Computed values

Task: estimate the r2SCAN result for La<sub>2</sub>NiPaS<sub>5</sub> in Cmc2<sub>1</sub>.
Answer: Bader volume averaged over La sites 20.6 Å^3, Bader volume averaged over Ni sites 12.8 Å^3, Bader volume averaged over Pa sites 19.8 Å^3 and Bader volume averaged over S sites 24.7 Å^3

Q: What does r2SCAN give for NbRh3Zn2 in Cmmm?
A: The Bader volume averaged over Nb sites is 12.1 Å^3, the Bader volume averaged over Rh sites is 17.0 Å^3 and the Bader volume averaged over Zn sites is 11.2 Å^3.

Task: estimate the r2SCAN result for MgCu2-type BaPd<sub>2</sub>.
Answer: Bader volume averaged over Ba sites 23.1 Å^3 and Bader volume averaged over Pd sites 20.6 Å^3

Q: What does r2SCAN give for BaRhIn in P213?
A: The Bader volume averaged over Ba sites is 30.0 Å^3, the Bader volume averaged over Rh sites is 30.2 Å^3 and the Bader volume averaged over In sites is 29.6 Å^3.